{"formula": "Bi2 Ge1 Te4", "sg": "R-3m", "case": "Ta_Ge defect, 1 of 4 replaced", "xc": "rVV10", "remark": "doubtful: the moment doesn't fit the electron count, so bands are partly filled on this k-mesh", "total magnetic moment per cell [Bohr magnetons]": 2.708, "highest spin magnetic moment among all atomic sites [Bohr magnetons]": 1.357}
{"formula": "MnTe", "sg": "I-4m2", "xc": "HSE06", "calculated largest gap near EF [eV]": 2.940, "calculated energy gap between occupied and unoccupied states [eV]": 2.940, "highest spin magnetic moment among all atomic sites [Bohr magnetons]": 4.617, "expt.": "MnTe (NiAs type, P63/mmc): ordered moment 5 μB (for Mn); MnTe (P63/mmc): band gap 1.3 eV (approximate)"}
{"formula": "ZrWMo2S8 (zirconium tungsten molybdenum sulfide)", "sg": "P-6m2", "case": "Se_S defect (site 1 of 4), 1 of 24 replaced", "xc": "optB88-vdW", "remark": "doubtful: the cells may differ in a second way, such as a distortion that only some of them made, so their differences needn't come from the stated change", "density of states N(E) averaged over approximately EF ± 0.4 eV [states/eV per atom]": 0.129}
{"formula": "MgZn6O7", "sg": "I-4m2", "case": "Al substituting for Zn (site 1 of 3), 16.7% Al", "xc": "HSE06", "calculated largest gap near EF [eV]": 1.455, "calculated energy gap between occupied and unoccupied states [eV]": 0.000}